AgCu2Sn (I-4m2) was studied in r2SCAN, where its D(E) averaged from about 0.2 eV below to about 0.2 eV above EF equals 0.254 states/eV per atom, its mean Fermi speed equals 10.22 10⁵ m/s, its orientationally averaged unscreened plasma frequency equals 7.448 eV, its basal-plane Drude plasma energy ħω_p equals 7.575 eV, its c-axis Drude plasma frequency equals 7.186 eV and its bulk resistivity × MFP, directional mean equals 10.64 10⁻¹⁶ Ω m². Within r2SCAN+D3(BJ), Ti3InC (Cmmm) is found to have a D(E) averaged from about 0.2 eV below to about 0.2 eV above EF of 0.531 states/eV per atom. Within rev-vdW-DF2, orthorhombic ordered W0.5Mo0.5Pt (Pmmm, #47) is found to have a D(E) averaged from about 0.2 eV below to about 0.2 eV above EF of 0.810 states/eV per atom and a mean Fermi speed of 3.681 10⁵ m/s. rhombohedral CGe2Si2 (R3m, #160) (-1.2% biaxial strain in the (0001) plane) was studied in PBEsol, where its D(E) averaged from about 0.2 eV below to about 0.2 eV above EF equals 0.168 states/eV per atom, its E_strain equals 2.216 meV/atom and its mean in-plane normal stress in the tension-positive convention equals -1.538 GPa. orthorhombic Al3CLa2 (Imm2, #44) was studied in AM05, where its D(E) averaged from about 0.2 eV below to about 0.2 eV above EF equals 0.521 states/eV per atom. Within r2SCAN, trigonal ordered Sn0.5Si0.5Pb3 (P3m1, #156) is found to have a D(E) averaged from about 0.2 eV below to about 0.2 eV above EF of 0.301 states/eV per atom. monoclinic Mo2Se6Ti (C2/m, #12) was studied in r2SCAN+rVV10 (remark: doubtful), where its D(E) averaged from about 0.2 eV below to about 0.2 eV above EF equals 0.241 states/eV per atom. Within r2SCAN, tetragonal Nb2Ru (I4/mmm, #139) is found to have a D(E) averaged from about 0.2 eV below to about 0.2 eV above EF of 0.842 states/eV per atom, a mean Fermi speed of 4.156 10⁵ m/s, a Voigt–Reuss–Hill shear modulus of 65.66 GPa, a VRH Young's modulus of 179.7 GPa, a C11 of 308.4 GPa and a C12 of 233.8 GPa.